tetragonal In2SnSe (I-42d, No. 122) by r2SCAN+rVV10 -> crystal density 5.45 g/cm³, decomposition energy (negative if stable) 54 meV atom⁻¹, energy of cohesion 3.15 eV/atom
monoclinic C2H6S2 (P21/c, No. 14) by r2SCAN+D4 -> crystal density 1.35 g/cm³, decomposition energy (negative if stable) 53 meV atom⁻¹
Ra8Sb4O17 (Cm) by r2SCAN meta-GGA -> crystal density 8.03 g/cm³, decomposition energy (negative if stable) 41 meV atom⁻¹, energy of cohesion 4.76 eV/atom
monoclinic SrBiO3 (P21/c, No. 14) by r2SCAN meta-GGA -> crystal density 7.38 g/cm³, decomposition energy (negative if stable) -4 meV atom⁻¹, energy of cohesion 4.49 eV/atom
monoclinic calcium pyrotantalate (P21, No. 4) by r2SCAN meta-GGA -> crystal density 6.55 g/cm³, decomposition energy (negative if stable) -9 meV atom⁻¹, energy of cohesion 6.96 eV/atom
rhombohedral CdAlSbSe (R3m, No. 160) by r2SCAN meta-GGA -> crystal density 4.87 g/cm³, decomposition energy (negative if stable) -27 meV atom⁻¹, energy of cohesion 2.98 eV/atom
trigonal PtAg2 (P-3m1, No. 164) by r2SCAN meta-GGA -> crystal density 13.89 g/cm³, energy of cohesion 3.82 eV/atom, density of states at the Fermi level 0.429 per eV per atom
monoclinic LaGaSe2 (Pm, No. 6) by r2SCAN+rVV10 -> crystal density 6.19 g/cm³, decomposition energy (negative if stable) 28 meV atom⁻¹, energy of cohesion 4.78 eV/atom
hexagonal Zr2N2S (P63/mmc, No. 194) by r2SCAN meta-GGA -> crystal density 5.52 g/cm³, decomposition energy (negative if stable) -181 meV atom⁻¹, energy of cohesion 6.77 eV/atom
tetragonal SrCeH4 (P4/mmm, No. 123) by DFT (PBEsol) -> crystal density 4.46 g/cm³, decomposition energy (negative if stable) 50 meV atom⁻¹, density of states at the Fermi level 0.90 per eV per atom
cubic CsCrN2 (Fd-3m, No. 227) by r2SCAN meta-GGA -> crystal density 5.14 g/cm³, decomposition energy (negative if stable) -50 meV atom⁻¹, energy of cohesion 4.01 eV/atom, density of states at the Fermi level 0.25 per eV per atom
rhombohedral Ca3BiO6 (R-3, No. 148) by r2SCAN meta-GGA -> crystal density 4.66 g/cm³, decomposition energy (negative if stable) 86 meV atom⁻¹, energy of cohesion 4.81 eV/atom, density of states at the Fermi level 0.67 per eV per atom
tetragonal Zn5TeSe4 (I-4, No. 82) by r2SCAN+rVV10 -> crystal density 5.45 g/cm³, decomposition energy (negative if stable) 10 meV atom⁻¹, energy of cohesion 2.93 eV/atom
orthorhombic bismuth metasilicate (Cmc21, No. 36) by r2SCAN+rVV10 -> crystal density 7.97 g/cm³, decomposition energy (negative if stable) 2 meV atom⁻¹, energy of cohesion 5.07 eV/atom
orthorhombic SrCr10O15 (Cmce, No. 64) by r2SCAN+U -> crystal density 5.16 g/cm³, decomposition energy (negative if stable) 65 meV atom⁻¹
L10 FeNi by r2SCAN meta-GGA -> crystal density 8.55 g/cm³, decomposition energy (negative if stable) -7 meV atom⁻¹, energy of cohesion 4.75 eV/atom, density of states at the Fermi level 0.61 per eV per atom; vs experiment: FeNi (tetrataenite, P4/mmm): density 8.275 g/cm³ (calculated from cell)
wurtzite beryllia (P63mc, No. 186) by r2SCAN meta-GGA -> crystal density 3.03 g/cm³, decomposition energy (negative if stable) -2964 meV atom⁻¹, energy of cohesion 6.30 eV/atom; vs experiment: density 3000 kg/m³ (300 K), cohesive energy 281 kcal/mol (experimental atomization energy per formula unit)
Fe5Rh3 (Im-3m) by r2SCAN meta-GGA -> crystal density 9.35 g/cm³, decomposition energy (negative if stable) -5 meV atom⁻¹, energy of cohesion 5.17 eV/atom, density of states at the Fermi level 0.27 per eV per atom
monoclinic SrV4O8 (C2/m, No. 12) by r2SCAN+U -> crystal density 3.93 g/cm³, decomposition energy (negative if stable) 86 meV atom⁻¹
AgCuHgSiS4 (I-4) by r2SCAN meta-GGA -> crystal density 5.30 g/cm³, decomposition energy (negative if stable) 7 meV atom⁻¹, energy of cohesion 3.42 eV/atom
orthorhombic Zn2SiO5 (Imm2, No. 44) by r2SCAN+rVV10 -> crystal density 3.69 g/cm³, decomposition energy (negative if stable) 122 meV atom⁻¹, energy of cohesion 4.69 eV/atom
rhombohedral InGeTe (R-3m, No. 166) by r2SCAN+rVV10 -> crystal density 5.61 g/cm³, decomposition energy (negative if stable) 38 meV atom⁻¹, energy of cohesion 3.32 eV/atom, density of states at the Fermi level 0.01 per eV per atom
monoclinic Co3ZnB2 (C2/m, No. 12) by r2SCAN meta-GGA -> crystal density 8.02 g/cm³, decomposition energy (negative if stable) 43 meV atom⁻¹, energy of cohesion 4.84 eV/atom, density of states at the Fermi level 0.33 per eV per atom
mullite-type Al5O6(BO3) by r2SCAN meta-GGA -> crystal density 2.94 g/cm³, decomposition energy (negative if stable) -2 meV atom⁻¹, energy of cohesion 6.51 eV/atom; vs experiment: density 2.92 g/cm³ (ceramic, 99% dense)